Calculated properties

- tetragonal Ba2OTe in #129: HSE06 onset of strong absorption (10 per μm) 3.664 eV, reflectance at 589 nm 15.35 %, refractive index at 589 nm 2.288, extinction coefficient at 589 nm 0.000, refractive index at 193 nm 1.869, extinction coefficient at 193 nm 1.368